Calculated properties

compound & space group & method & result \\
\hline
FeNi₉Al₂ & P4/mmm & DFT-r2SCAN & interband ε2 (3 eV) 11; interband ε2 (5 eV) 5.7 \\
CaCuAs₂ & Cmcm & DFT-r2SCAN & interband ε2 (0.5 eV) 21; interband ε2 (0.75 eV) 11; interband ε2 (1 eV) 8.2; interband ε2 (1.25 eV) 6.3; interband ε2 (1.5 eV) 5.7; interband ε2 (2 eV) 7.2 \\
V₆RhAs & Pm3̄ & DFT-r2SCAN & interband ε2 (0.5 eV) 79; interband ε2 (0.75 eV) 55; interband ε2 (1 eV) 57; interband ε2 (1.25 eV) 59; interband ε2 (1.5 eV) 62; interband ε2 (2 eV) 34 \\
Sc₄GaGeC₂ & P6̄m2 & DFT-r2SCAN & interband ε2 (3 eV) 7.6; interband ε2 (5 eV) 8.4 \\
Sc₄Ni₂RhGa & R3̄m & DFT-r2SCAN & interband ε2 (0.5 eV) 153; interband ε2 (0.75 eV) 46; interband ε2 (1 eV) 25; interband ε2 (1.25 eV) 14; interband ε2 (1.5 eV) 9.5; interband ε2 (2 eV) 10 \\
Ba₂Sr₄Sb₃O₂ & I4/mmm & r²SCAN+rVV10 & interband ε2 (0.5 eV) 18; interband ε2 (0.75 eV) 3.7; interband ε2 (1 eV) 4.1; interband ε2 (1.25 eV) 1.3; interband ε2 (1.5 eV) 0.38; interband ε2 (2 eV) 0.80 \\
Sc2RhSn6 & Cmmm & DFT-r2SCAN & interband ε2 (0.5 eV) 75; interband ε2 (0.75 eV) 52; interband ε2 (1 eV) 28; interband ε2 (1.25 eV) 25; interband ε2 (1.5 eV) 25; interband ε2 (2 eV) 23 \\
Pd₂NiGa & Fm3̄m & DFT-r2SCAN & interband ε2 (3 eV) 13; interband ε2 (5 eV) 6.8 \\
Ti₄SiC₂ & Cmcm & DFT-r2SCAN & interband ε2 (0.5 eV) 49; interband ε2 (0.75 eV) 35; interband ε2 (1 eV) 26; interband ε2 (1.25 eV) 20; interband ε2 (1.5 eV) 16; interband ε2 (2 eV) 16 \\
CaAg2Zn & Pnma & DFT-r2SCAN & interband ε2 (0.5 eV) 76; interband ε2 (0.75 eV) 49; interband ε2 (1 eV) 35; interband ε2 (1.25 eV) 26; interband ε2 (1.5 eV) 19; interband ε2 (2 eV) 13 \\
La₂RhPt & Amm2 & DFT-r2SCAN & interband ε2 (3 eV) 14; interband ε2 (5 eV) 9.0 \\
BaLa2Rh9 & R-3m & DFT-r2SCAN & interband ε2 (0.5 eV) 89; interband ε2 (0.75 eV) 62; interband ε2 (1 eV) 48; interband ε2 (1.25 eV) 46; interband ε2 (1.5 eV) 38; interband ε2 (2 eV) 27 \\
Mn₂FeCo₂IrAl₂ & P4̄m2 & DFT-r2SCAN & interband ε2 (0.5 eV) 48; interband ε2 (0.75 eV) 34; interband ε2 (1 eV) 22; interband ε2 (1.25 eV) 20; interband ε2 (1.5 eV) 21; interband ε2 (2 eV) 23 \\
Zr4AuGe & P4/mcc & DFT-r2SCAN & interband ε2 (0.5 eV) 76; interband ε2 (0.75 eV) 56; interband ε2 (1 eV) 40; interband ε2 (1.25 eV) 26; interband ε2 (1.5 eV) 22; interband ε2 (2 eV) 21 \\
PrNiIn₄ & Cmcm & DFT-r2SCAN & interband ε2 (3 eV) 16; interband ε2 (5 eV) 7.2 \\
Zr₂PtZn & P4/mmm & DFT-r2SCAN & interband ε2 (0.5 eV) 53; interband ε2 (0.75 eV) 44; interband ε2 (1 eV) 36; interband ε2 (1.25 eV) 27; interband ε2 (1.5 eV) 24; interband ε2 (2 eV) 20 \\
Pd₆Cu₂Ag & P6̄m2 & DFT-r2SCAN & interband ε2 (3 eV) 10; interband ε2 (5 eV) 5.1 \\
Y₃NiAg₂In₃ & P6̄2m & DFT-r2SCAN & interband ε2 (0.5 eV) 33; interband ε2 (0.75 eV) 39; interband ε2 (1 eV) 27; interband ε2 (1.25 eV) 23; interband ε2 (1.5 eV) 27; interband ε2 (2 eV) 19 \\
AuBiSb & P2₁3 & r²SCAN+rVV10 & interband ε2 (0.5 eV) 67; interband ε2 (0.75 eV) 38; interband ε2 (1 eV) 33; interband ε2 (1.25 eV) 46; interband ε2 (1.5 eV) 42; interband ε2 (2 eV) 30 \\
Sc₂Co₅B₄ & Fmmm & DFT-r2SCAN & interband ε2 (3 eV) 11; interband ε2 (5 eV) 8.6 \\
Mg₈Ga₃Ge₂ & Cmmm & DFT-r2SCAN & interband ε2 (3 eV) 25; interband ε2 (5 eV) 3.8 \\
AlB2-type vanadium diboride & - & DFT-r2SCAN & interband ε2 (3 eV) 12; interband ε2 (5 eV) 7.6 \\
BaMg₁₀Ag₂ & Fmmm & DFT-r2SCAN & interband ε2 (0.5 eV) 131; interband ε2 (0.75 eV) 67; interband ε2 (1 eV) 35; interband ε2 (1.25 eV) 30; interband ε2 (1.5 eV) 29; interband ε2 (2 eV) 14 \\
Ti2NbV & F-43m & DFT-r2SCAN & interband ε2 (3 eV) 17; interband ε2 (5 eV) 9.0 \\
LaNiPdGe₂ & P4/nmm & DFT-r2SCAN & interband ε2 (0.5 eV) 64; interband ε2 (0.75 eV) 43; interband ε2 (1 eV) 28; interband ε2 (1.25 eV) 24; interband ε2 (1.5 eV) 16; interband ε2 (2 eV) 13 \\
Ba₃CaPd₈ & R3m & DFT-r2SCAN & interband ε2 (3 eV) 13; interband ε2 (5 eV) 6.5 \\
ZrPdZn & P-62m & DFT-r2SCAN & interband ε2 (3 eV) 12; interband ε2 (5 eV) 8.8 \\
Cu₆TiNbTe₈ & P4̄m2 & r²SCAN+rVV10 & interband ε2 (3 eV) 9.5; interband ε2 (5 eV) 9.4 \\
LaAl₁₁ & I4₁/amd & DFT-r2SCAN & interband ε2 (0.5 eV) 247; interband ε2 (0.75 eV) 154; interband ε2 (1 eV) 103; interband ε2 (1.25 eV) 73; interband ε2 (1.5 eV) 53; interband ε2 (2 eV) 24 \\
La₂Mg₄NiPt & Amm2 & DFT-r2SCAN & interband ε2 (0.5 eV) 61; interband ε2 (0.75 eV) 45; interband ε2 (1 eV) 29; interband ε2 (1.25 eV) 24; interband ε2 (1.5 eV) 24; interband ε2 (2 eV) 24 \\
Sr₃AgN & Pm3̄m & r²SCAN+rVV10 & interband ε2 (3 eV) 9.3; interband ε2 (5 eV) 3.1 \\
Mg₂Pd₃Sb₂ & R3m & DFT-r2SCAN & interband ε2 (0.5 eV) 46; interband ε2 (0.75 eV) 23; interband ε2 (1 eV) 14; interband ε2 (1.25 eV) 9.4; interband ε2 (1.5 eV) 5.7; interband ε2 (2 eV) 5.2 \\